{"compound": "reaction CH₃CCH* → CH₃CC* + H* on Al-terminated D023-ZrAl₃(110)", "method": "harmonic transition-state theory on rev-vdW-DF2", "remark": "this method missed its lab check on barriers", "log10 kf(200 °C) in s⁻¹": -3.7, "log10 kf(300 °C) in s⁻¹": -0.7, "log10 kf(400 °C) in s⁻¹": 1.4, "log10 of the reverse rate constant in s⁻¹ at 300 °C, per site at unit coverages": 4.8, "common logarithm of the reaction probability per molecule striking the surface from the gas at 300 °C": 0.0}
{"compound": "Ge(100)-(2×1), with one H on each dimer atom", "system": "etch step (*Ge)2(*GeH)Ge• + CH3Cl(g) → (*Ge)2(*GeH)GeCl + CH3(g) (the dangling bond taking Cl from CH3Cl), 1.28 nm² cell", "method": "HSE06-D3(BJ)//r2SCAN+rVV10", "remark": "its k-points omit Γ, so the gap may be too wide", "theoretical electronic gap of the starting thin slab model, counting surface states [eV]": 1.09, "energy of the highest occupied state of the initial slab, referenced to vacuum [eV]": -5.11, "slab LUMO energy vs. vacuum before the reaction step [eV]": -4.02, "theoretical band gap of the thin slab at the transition state, including surface states [eV]": 1.28, "theoretical band gap Eg of the thin slab after reaction (surface states included, any gas-phase product removed) [eV]": 1.75, "highest occupied eigenvalue of the reacted slab, referenced to the vacuum level, with no gas-phase products present [eV]": -5.42}
{"compound": "Zr-site Re in amorphous Ru₅₀Zr₅₀", "system": "unweighted average over sites", "method": "PBEsol on r2SCAN geometries", "remark": "not checked against measurements; a learned potential made the glass; only 1 site gave a value; sites were chosen for an easy hop of the host's atom", "solute–vacancy binding energy for an adjacent Zr vacancy (positive = attraction) [eV]": -0.03, "migration energy for exchange with a neighbouring Zr vacancy [eV]": 0.82}
{"compound": "the gas-phase ligand exchange ScCp2Cl + GeH4 → ScHCp2 + GeH3Cl", "method": "PW6B95-D3(BJ)//ωB97X-D3(BJ)", "remark": "not checked against measurements", "enthalpy of reaction at 298 K [kJ mol⁻¹]": 152.6}
{"compound": "gas-phase dissociative ionization e⁻ + W(O)Et4 → WEt4 + O⁺ + 2 e⁻", "method": "B2GP-PLYP-D3(BJ)//ωB97X-D3(BJ)", "remark": "not checked against measurements", "thermodynamic energy threshold E_thr at 0 K [eV]": 20.37}
{"compound": "the reaction SiH2I2* → SiH2I* + I* on Si-terminated tetragonal WSi2(112) precovered with 14.5 Si per nm²", "system": "1.24 nm² cell", "method": "optB88-vdW//rev-vdW-DF2", "remark": "the same calculation in rev-vdW-DF2 missed its lab check on clean surfaces' barriers; an adsorbed state may be short-lived; the barrier may be far too high, as the path may not begin at the reactant's lowest pose; the search may have missed a lower arrangement of the layer", "activation energy of the reverse reaction from the separately adsorbed products [eV]": 1.66}
{"compound": "Pt on Si's site with added H near the interface of Si3N4 on Si(001)", "system": "3.9 Å into the Si from interface 1", "method": "HSE06 hybrid DFT", "remark": "one site in one model", "net spin magnetic moment in charge state -2 [μ_B]": 1, "maximum Hirshfeld spin moment on a single atom (Pt), charge state -2 [μ_B]": 0.23}
{"compound": "indium gallium oxide (amorphous, 1 In per 2 Ga)", "system": "In atom (bonded to 6 O; 3.50 Å from the defect) at an O vacancy holding two H (charge +2; as one H on metal and a hydroxyl; the missing O was bonded to 2 Ga; nearest metals Ga at 1.8 Å, Ga at 2.0 Å, Ga at 2.7 Å, In at 3.3 Å and In at 3.5 Å)", "method": "LAK on r2SCAN geometries", "remark": "such values missed their lab check, which had only other elements; a learned potential made the glass", "¹¹⁵In NQCC (C_Q) [MHz]": -119}
{"compound": "(Ba, Ta)-codoped t-HfO₂ (P42/nmc) with dopants on 3.12% and 6.25% of cation sites, respectively", "system": "0 GPa, Hf₂₉Ta₂BaO₆₄ quasirandom supercell, single configuration", "method": "GGA-PBEsol", "remark": "the same calculation in r2SCAN+rVV10 missed its lab check; the tetragonal cell is distorted, and is tetragonal only on average", "one third of the trace of the static dielectric tensor at fixed strain": 32.6, "lowest eigenvalue of the clamped static dielectric tensor": 24.9, "intermediate principal static dielectric constant at constant strain": 33.2, "largest eigenvalue of the static dielectric tensor at fixed strain": 39.6}
{"compound": "wurtzite gallium mononitride", "space_group": "P6₃mc, #186", "system": "Fe–Mg defect pair (FeGa–MgGa), charge -1, spin 5/2, about Cs symmetry, nucleus: Ga with 4 N at 1.94 to 1.95 Å, 3.19 Å from the atom with the most spin, mean of 2 alike", "method": "PBEsol on HSE06 geometries", "⁶⁹Ga nuclear quadrupole coupling eQV_zz/h [MHz]": 1.95, "net spin within the atom's Voronoi cell [electrons]": 0.013}
{"compound": "initially bare Rh(111), after adsorbing 8.0 S per nm²", "system": "reaction H2S(g) → S(surface) + H2(g), 0.75 nm² cell", "method": "RPBE//r2SCAN+rVV10", "remark": "r2SCAN+rVV10 missed its lab check; r2SCAN+rVV10's magnetism here may be an artefact", "integral reaction energy at this coverage, averaged from zero coverage [eV]": -1.17}
{"compound": "SiH(OH)₂-GeH₃ + NH₄⁺/F⁻ (aqueous Si–Ge cleavage, SiGe cluster model)", "system": "1 M pre-complexed etchant, +3 explicit H2O, associative route", "method": "ωB97M-V/C-PCM//B3LYP-D4", "remark": "this method missed its lab check", "Gibbs free energy of association of the separated reactants into the reactant complex at 25 °C [kJ mol⁻¹]": 12.3, "Gibbs free energy of the first transition state (Si-F bond formation) relative to the separated reactants at 25 °C [kJ mol⁻¹]": 32.4, "ΔG(INT1, adduct) at 25 °C relative to separated reactants [kJ mol⁻¹]": 21.7, "Gibbs energy of the Si–Ge cleavage transition state (TS2) at 25 °C measured from the reactants at infinite separation [kJ mol⁻¹]": 27.8, "ΔG of the second intermediate vs. separated reactants (bond broken, new group bound to the center, 25 °C) [kJ mol⁻¹]": 2.4, "Gibbs free energy of TS3 (H transfer) relative to the separated reactants at 25 °C [kJ mol⁻¹]": 11.6}
{"compound": "the transition state for diffusion of B into the Mo/Si-terminated tetragonal MoSi2(110) surface", "system": "1.9 B atoms/nm², between its most stable site up to 2.15 Å deep and that 2.15 to 4.3 Å deep", "method": "rev-vdW-DF2", "remark": "the saddle leads to a state with a displaced host atom", "maximum host-atom displacement Δr_max [Å]": 1.89, "energy penalty for host lattice deformation [eV]": 3.46}
{"compound": "amorphous indium gallium zinc oxide with an atomic ratio of In:Ga:Zn = 5:1:6", "system": "O atom (bonded to 2 In and 1 Ga; to 2 In and 2 Ga without the defect; 3.04 Å from the defect) at interstitial H (charge +1; as a hydroxyl; nearest metals In at 2.6 Å, In at 2.7 Å, In at 2.7 Å, Zn at 2.9 Å and Ga at 2.9 Å)", "method": "r2SCAN meta-GGA", "remark": "not checked against measurements; a learned potential made the glass; includes a lasting rearrangement of the glass; without the cell's charged background, about 0.2 eV higher per unit of positive charge; with the core hole its sign may differ", "initial-state O 1s core-level binding energy shift relative to the O average in the defect-free film [eV]": 0.06, "initial-state oxygen 1s core-electron binding energy minus that of the same atom without the defect [eV]": -0.87}
{"compound": "m-HfO₂(1̄11) bearing 2.3 nm⁻² terminal and 2.3 nm⁻² bridging OH, then with Br substituted for OH at 3.1 nm⁻²", "system": "recoil ejection of HfBr from the surface, collective outward-normal kick to HfBr including bridging ligands, 5 Hf-O, 1 Hf-Br and 1 Br-Hf surface bonds, Hf 2.05 Å below the highest atom, 1.31 nm² cell, 0 K", "method": "RPBE on r2SCAN geometries", "remark": "not checked against measurements", "rigid separation energy of neutral HfBr from the surface (no atoms relaxed) [eV]": 18.25}
{"compound": "hafnium zirconate", "space_group": "Pc, #7", "system": "La–W defect pair (LaZr–WHf), polar orthorhombic phase, Hf and Zr in alternate (001) planes, charge 0, spin 1/2, about C1 symmetry, nucleus: W with 7 O at 1.85 to 2.28 Å, part of the defect and with the most spin", "method": "DD-PBE0 on HSE06 geometries", "remark": "transition-metal guests' couplings missed their lab check; much of the isotropic part may be the PAW potential's error; the PAW potential made test molecules' isotropic parts too large; the orbital term is left out, and may be large; the isotropic part lacks core polarization", "isotropic component of the ¹⁸³W hyperfine interaction [MHz]": -195}